Calculated properties

## ScAgCu2F8 (I-4), biaxially strained by +3.6% in the (001) plane
HSE results
strain normal to the (001) plane: -5.249 %

## Nb2Mo2AgCu3 (P4mm), biaxially strained by +1.6% in the (001) plane
r²SCAN results
strain normal to the (001) plane: -1.242 %

## WGe2 (tungsten digermanide) (I4/mmm), biaxially strained by +1.2% in the (001) plane
r²SCAN results
strain normal to the (001) plane: -0.511 %

## UPdSb2 (P4/nmm), +2% biaxial strain in the (001) plane
GGA-PBEsol results
strain normal to the (001) plane: -2.115 %

## Sc2Pd3Ag (P4mm), biaxially strained by +1% in the (001) plane
r²SCAN results
strain normal to the (001) plane: -1.055 %

## Ga3NAs2 (I-4m2), biaxially strained by +0.8% in the (001) plane
r²SCAN results
strain normal to the (001) plane: -0.762 %

## Sr3Zn (P4/mmm), biaxially strained by +3% in the (001) plane
r²SCAN results
strain normal to the (001) plane: -2.695 %

## Ti5MoCo4 (P4/mmm), biaxially strained by +0.75% in the (001) plane
r²SCAN results
strain normal to the (001) plane: -0.523 %

## Cu8Ge (I4/mmm), biaxially strained by +1% in the (001) plane
r²SCAN results
strain normal to the (001) plane: -1.393 %

## Ba2Ga3Al4Ge (P-4m2), biaxially strained by +3% in the (001) plane
r²SCAN results
strain normal to the (001) plane: -1.879 %

## NbMo8 (I4/mmm), biaxially strained by +1% in the (001) plane
r²SCAN results
strain normal to the (001) plane: -0.647 %

## Ag6GeSO8 (I41/amd), biaxially strained by +0.5% in the (001) plane
r²SCAN results
strain normal to the (001) plane: -0.676 %

## Ti2FeIr2CuGa2 (P-4m2), biaxially strained by -1% in the (001) plane
GGA-PBEsol results
strain normal to the (001) plane: 1.248 %

## Cr3FeCo4 (I4/mmm), biaxially strained by -3% in the (001) plane
GGA-PBEsol results
remark: doubtful
strain normal to the (001) plane: 2.879 %

## Mn8Ge (I4/mmm), biaxially strained by -0.8% in the (001) plane
r²SCAN results
strain normal to the (001) plane: 1.028 %

## Se2S (P21), biaxially strained by -3.6% in the (001) plane
HSE06+D3 results
strain normal to the (001) plane: 0.487 %